Calculated properties

Crystal & Method & Remark & Calculated insulator band gap [eV] \\
\hline
P0.6Zr0.4O2.3/4H-SiC & dielectric-dependent PBE0 & a learned potential made the glass & 7.579 \\
ErTaO4/1L-WS2 & dielectric-dependent PBE0 & a learned potential made the glass; this method failed its lab check; 4f levels left out & 5.699 \\
Ti0.7Be0.3O1.7/Si & dielectric-dependent PBE0 & a learned potential made the glass; this method failed its lab check & 4.787 \\
Be0.8Ta0.2O1.11N0.12/Ge & dielectric-dependent PBE0 & a learned potential made the glass; this method failed its lab check & 5.963 \\
Hf2La2O7/Si3Ge & dielectric-dependent PBE0 & a learned potential made the glass; this method failed its lab check & 5.767 \\
amorphous Ti0.8Y0.2O1.9 on Si & dielectric-dependent PBE0 & a learned potential made the glass; this method failed its lab check & 4.923 \\
Si0.5Ta0.5O1.93N0.21/4H-SiC & dielectric-dependent PBE0 & a learned potential made the glass & 6.152 \\
Si0.8Hf0.2O1.71N0.19/4H-SiC & dielectric-dependent PBE0 & a learned potential made the glass & 7.558 \\